Computed values

PET-MAD-S 1.6 (machine-learned potential) run on MgPbSn₂Te₄ (space group P2/m, #10), biaxially strained by +3% in the (001) plane (remark: without LO-TO splitting) finished: highest zone-center phonon frequency = 158 cm-1
r²SCAN run on C₇Si (space group R3m, #160) (remark: without LO-TO splitting) finished: highest zone-center phonon frequency = 1286 cm-1